Sc5As2Se2 (space group Cmce) | HSE06 | DOS within ~0.4 eV of EF: 0.570 states/eV per atom
WMo3S4Te4 (space group No. 8), neutral tungsten-on-tellurium antisite defect (W_Te) (site 1 of 4), periodic cell with 24 atoms | HSE06 | theoretical energy separation between the highest filled and lowest empty states: 0.126 eV
PdAu6 (space group P4/mmm) | r²SCAN | length of lattice vector a: 3.995 angstrom | c-axis lattice parameter: 8.091 angstrom
MgIr4Zn2Ga (space group P4/mmm), neutral Zn vacancy (site 2 of 2), 32-atom cell, from the pure elements | PBEsol | formation enthalpy: 3.46 eV